decomposition of CH₃OH* into CH₂OH* and H* over Rh(211) with MeCp preadsorbed at 1.7 × 10¹⁴ cm⁻², surface cell area 1.78 nm²
functional: optB88-vdW//rev-vdW-DF2
remark: the same calculation in rev-vdW-DF2 missed its lab check on clean surfaces' barriers; the layer has a lower arrangement that the search missed; the clean surface's cell may differ in width
change in transition-state energy from the clean surface, with both energies relative to the gas: 0.09 eV

CH₃CH₂OH* → CH₃CHOH* + H* on Mo(110) precovered with 1.7 C₆H₆/nm², surface cell area 1.75 nm²
functional: RPBE//rev-vdW-DF2
remark: the clean surface's cell may differ in width
change in transition-state energy from the clean surface, with both energies relative to the gas: 0.46 eV